formula  space group  system  functional  result
Heusler MnPd2Sb  Fm-3m  -  r²SCAN  average DOS within approximately ±0.2 eV of the Fermi level 0.335 states/eV per atom; mean magnitude of the group velocity on the Fermi surface 6.797 10⁵ m/s; spin polarisation in the vicinity of the Fermi level -8.22 %; isotropic shear modulus μ (Hill approximation) 16.20 GPa; Young's modulus E in the Hill approximation 46.66 GPa; c11 131.6 GPa
YScPb  I4/mmm  (001) in-plane biaxial strain of -2.25%  LDA  average DOS within approximately ±0.2 eV of the Fermi level 1.448 states/eV per atom